Calculated properties

Bi$_3$Sb$_5$O$_4$S$_8$ (Imm2, No. 44) by MACE-MPA-0+D3(BJ) (machine-learned potential) => highest Γ-point phonon frequency of the simulation cell 491.0 cm^-1, mixing energy relative to Bi$_2$OS$_2$ and Sb$_2$OS$_2$ in the P4/nmm structure -11.78 meV atom⁻¹
Sr2ScTiO6 (Fm-3m) by PBEsol => highest Γ-point phonon frequency of the simulation cell 793.4 cm^-1, Poisson's ratio (Hill) 0.267, longitudinal sound velocity v$_l$ (polycrystalline) 7.533 km/s, polycrystalline transverse sound velocity 4.248 km/s, Debye temperature (elastic) 603.9 K